First-principles data

- amorphous InGaZnO4 bearing 6.9 OH groups per square nanometer, N atom (in C6H19N3OTa; bonded to 2 C and Ta; one of 2 alike) of the adsorbed product of the step O-Ta(NMe2)4* + H2O → O-Ta(NMe2)3(OH)* + HNMe2 (earlier: Ta(NMe2)5 binds at O-H and loses NMe2 as HNMe2), coverage 0.86 per nm²: PBEsol ΔSCF on r2SCAN+rVV10 geometries (remark: not checked against measurements; one small patch, and a learned potential made the glass; the surface is metastable, as it has a lower form; the product may have lower forms) N 1s core-level shift referenced to N with 2 C neighbours and one Ta neighbour in Ta(NMe2)5 vapour, averaged over 5 such atoms -0.25 eV
- Mo at the Σ3 (112)[1-10] symmetric tilt grain boundary (coherent twin) in bcc W, substituting for W, 1.36 solute atoms per nm²: r2SCAN + Landauer transport (remark: this method missed its lab check on pure metals' clean boundaries; may not be converged) additional specific resistance due to the solute -0.008 fΩ m², specific resistance 0.987 fΩ m², mean electron reflectance 45.3 %, conductance per area from the Landauer formula 0.4584 ×10¹⁵ S/m²
- amorphous In-Ga-Zn oxide (In:Ga:Zn = 5:1:3), O atom (neighbours Zn at 1.92 Å (which has 4 O), In at 2.06 Å (5 O), In at 2.18 Å (5 O), In at 2.59 Å (4 O); 3.6 Å from the defect) at an O vacancy (charge 0; the missing O was bonded to 2 In, 1 Ga and 1 Zn; nearest metals In at 1.7 Å, In at 1.9 Å, Zn at 2.6 Å, Ga at 3.2 Å and Ga at 3.3 Å): HSE06 ΔSCF on r2SCAN geometries (remark: not checked against measurements; a learned potential made the glass) O 1s XPS binding energy shift vs. the mean over O atoms in the defect-free film -0.47 eV
- boron nitride (F-43m, no. 216), recoil event initiated on the nitrogen sublattice, bonded to 4 B, 184-atom cell at 0 K, kicked about 3° off [111], 68° from pointing at a bonded neighbour, on a line that passes 0.2 Å from the B atom 4.7 Å ahead, one trajectory after a recoil of 32.6 eV: r2SCAN molecular dynamics PKA displacement magnitude Δr(t = 2.66 fs) 0.55 Å, PKA displacement magnitude Δr(t = 3.74 fs) 0.76 Å, PKA displacement magnitude Δr(t = 5.44 fs) 1.06 Å, PKA displacement magnitude Δr(t = 8.01 fs) 1.42 Å, PKA displacement magnitude Δr(t = 12.44 fs) 1.78 Å, PKA displacement magnitude Δr(t = 18.43 fs) 2.07 Å
- unsupported (101) nanosheet comprising 6 cationic layers of t-Hf0.5Zr0.5O2 (P42/nmc), indexed on a 3.6 × 3.6 × 5.2 Å cell, Hf and Zr in alternate planes, bare, doped with 1 Ca for Hf and 1 O vacancy per 45 Å² cell, dopants in the outermost cation layer: LDA on r2SCAN+rVV10 geometries (remark: not checked against measurements; the doped film is only metastable) solution energy per Ca, taking up rock-salt CaO and giving off monoclinic HfO2 -1.388 eV per Ca, change in vacuum-level offset upon doping (face nearer the dopants minus far face) -0.49 eV
- α-cristobalite SiO2(101) with 4.9 single silanols per nm², Y atom (in C10H10O3Y; bonded to 8 C, and to 2 O of the surface) of the adsorbed product of the step O-Y(C5H5)2* + O3 → O-Y(C5H5)(C5H5O3)* (earlier: YCp3 binds at O-H and loses Cp as CpH), coverage 0.61 per nm²: r2SCAN+rVV10 (remark: the product may have lower forms) smallest bonded Y–C distance 2.58 Å, longest Y–C bond length 2.67 Å, distance from Y to the nearest surface O atom 2.15 Å, longest Y–O(surf) bond length 2.45 Å, height z (z = 0 at the top heavy atom of the adsorbate-free surface) 1.4 Å
- amorphous Ga-Zn mixed oxide with a molar Ga-to-Zn ratio of 5:1, Ga atom (with a share of the trapped electrons; neighbours O at 1.89, 1.94 and 2.00 Å; nearest metal Ga at 2.41 Å; 2.54 Å from the defect) at interstitial H (charge -1; as a hydroxyl; nearest metals Zn at 2.5 Å, Ga at 2.5 Å, Ga at 2.6 Å, Ga at 2.6 Å and Ga at 2.8 Å): r²SCAN (remark: a learned potential made the glass; metals trap two of the electrons) change in s-orbital occupation in the atomic sphere relative to the same atom in the defect-free structure 0.15
- 3C-gallium monophosphide, P_Ga center, charge 0, C3v symmetry: PBEsol at r2SCAN's lattice mean P–P distance (defect P to 3 neighbours, 64-site cell, 1 k-point) 2.238 Å